DFT (r2SCAN) run on InRhNbNa (F-43m) finished: isotropic shear modulus μ (Hill approximation) = 54.43 GPa, isotropic Young's modulus in the Voigt–Reuss–Hill (VRH) scheme = 143.4 GPa, elastic stiffness constant C11 = 182.9 GPa, elastic stiffness constant C12 = 104.9 GPa, elastic stiffness constant C44 = 68.05 GPa, Voigt-Reuss-Hill Poisson ratio ν_VRH = 0.317
AM05 run on W3MoO8 (Cm), neutral O vacancy (site 4 of 8), 36-atom cell, from the pure elements (remark: doubtful: it includes the strain energy of another functional's geometry) finished: formation enthalpy = 5.19 eV
DFT (r2SCAN) run on Ni7Mo6 (R-3m), (10-11) slab, 8.0 Å thick film finished: mean density of states in a window of roughly ±0.2 eV centred on EF = 1.199 states/eV per atom
DFT (r2SCAN) run on CuWTi (P4/nmm) finished: lattice parameter a = 3.146 angstrom, c-axis lattice parameter = 8.835 angstrom, ρ_calc = 11.21 g/cm³, average nearest-neighbor distance ⟨dNN⟩ = 2.630 angstrom, average nearest-neighbor distance around W (CN = 14) = 2.896 angstrom
hybrid DFT (HSE06) run on K2NiF4-type calcium orthogermanate (I4/mmm) finished: lattice parameter a = 5.280 angstrom, unit-cell edge length b = 5.280 angstrom, c-axis lattice parameter = 11.72 angstrom, ρ_calc = 4.407 g/cm³, average nearest-neighbor distance ⟨dNN⟩ = 1.986 angstrom, average nearest-neighbor distance around Ge (CN = 6) = 1.873 angstrom; vs expt.: a = 3.7, c = 11.88 Å (K2NiF4 type, 298 K, X-ray powder diffraction), density = 4.42 g/cm³ (K2NiF4 type, 298 K, X-ray density, X-ray powder diffraction)
DFT (PBEsol) run on CaFeCoC2 (I-4m2), (100) surface, 6.8 Å film (remark: doubtful: the gap is so narrow that the bands may be crossed or inverted) finished: theoretical lowest direct band-gap energy E_dir = 0.171 eV
GFN1-xTB (tight binding) run on Ge5Si2C9 (P1) (remark: doubtful: it relaxed to a cell whose proportions differ from the given one's by over 8%) finished: mean density of states in a window of roughly ±0.4 eV centred on EF = 0.206 states/eV per atom
DFT (PBEsol) run on CuAg3 (P63/mmc) finished: theoretical band gap = 0.00 eV